Ru(0001), with a quarter layer of O in hcp hollows (2×2), Cl atom (bonded to Ge; one of 3 alike) of intact adsorbed GeCl4, coverage 0.99 per nm²
functional: r2SCAN ΔSCF on r2SCAN+rVV10 geometries
remark: its lab check passed, but had no case like this; at best metastable, as a reacted form is lower
Cl 2p3/2 BE (vs. EF, one-point calibration to experiment): 199.26 eV

clean m-ZrO2(-111), Cl atom (bonded to Si; 3.8 Å above the adsorbate-free surface's top heavy atom) of intact adsorbed SiCl4, 0.75 nm⁻² coverage
functional: r2SCAN ΔSCF on r2SCAN+rVV10 geometries
remark: its lab check passed, but had no case like this; at best metastable, as a reacted form is lower
Cl 2p3/2 binding energy (referenced to the vacuum level of the adsorbate-free surface, calibrated to one measured line): 203.63 eV

(0001)-oriented wurtzite-phase ZnO, surface-hydroxylated to 5.6 bridging OH groups/nm², Cl atom (bonded to Zn of the surface) of reacted SiH2Cl2 (split into ClH2Si (on O) and Cl (on Zn)), 0.92 nm⁻² coverage
functional: PBEsol ΔSCF on r2SCAN+rVV10 geometries
remark: its lab check passed, but had no case like this; the slab has an unscreened polarization field; the slab's own field lowers the top's lines by roughly 0.2 eV against the substrate's; other products may be lower
Cl 2p3/2 binding energy (referenced to the vacuum level of the adsorbate-free surface, calibrated to one measured line): 201.58 eV

clean (10-10) surface of GaN, Cl atom (bonded to N of the surface) of reacted Cl2 (split into Cl (on N) and Cl (on Ga)), 1.01 nm⁻² coverage
functional: HSE06 ΔSCF on r2SCAN+rVV10 geometries
remark: its lab check passed, but had no case like this; other products may be lower; less sure, as electrons probably drifted into a level that the hole pulls down
Cl 2p3/2 binding energy (referenced to the vacuum level of the adsorbate-free surface, calibrated to one measured line): 205.19 eV

adsorbate-free cubic-phase TaN(100) with structural distortion, Cl atom (in Cl2Ge; bonded to Ge, and to Ta of the surface; one of 2 alike) of reacted GeCl4 (split into Cl2Ge (on Ta) and 2 × Cl (on Ta)), 0.65 nm⁻² coverage
functional: RPBE ΔSCF on r2SCAN+rVV10 geometries
remark: its lab check passed, but had no case like this; the thin slab distorts; the surface is metastable, as it has a lower form; the slab is probably too thin, so it may be 0.4 eV off; other products may be lower
Cl 2p3/2 BE (vs. EF, one-point calibration to experiment): 198.92 eV

AlN(0001) with 0.75 F per top-layer Al atom, Cl atom (bonded to B) of intact adsorbed BCl3, 1.00 nm⁻² coverage
functional: r2SCAN ΔSCF on r2SCAN+rVV10 geometries
remark: its lab check passed, but had no case like this; the slab has an unscreened polarization field; the slab's own field lowers the top's lines by roughly 0.55 eV against the substrate's; a bond of the surface opens
Cl 2p3/2 binding energy (referenced to the vacuum level of the adsorbate-free surface, calibrated to one measured line): 205.90 eV

bare In0.5Ga0.5As(110), Cl atom (bonded to In of the surface) of reacted HCl (split into Cl (on In) and H (on As)), coverage 0.69 per nm²
functional: r2SCAN ΔSCF on r2SCAN+rVV10 geometries
remark: its lab check passed, but had no case like this; the alloy is an ordered stand-in; other products may be lower
Cl 2p3/2 binding energy (referenced to the vacuum level of the adsorbate-free surface, calibrated to one measured line): 202.35 eV

hydroxylated hexagonal La2O3(0001) surface at a coverage of 10.0 OH nm⁻², Cl atom (bonded to Hf, and to La of the surface) of intact adsorbed HfCl4, 0.83 nm⁻² coverage
functional: HSE06 ΔSCF on r2SCAN+rVV10 geometries
remark: its lab check passed, but had no case like this; one of several forms of this termination; the surface is metastable, as it has a lower form; a bond of the surface opens; a little less sure, as it converged slowly
Cl 2p3/2 binding energy (referenced to the vacuum level of the adsorbate-free surface, calibrated to one measured line): 202.41 eV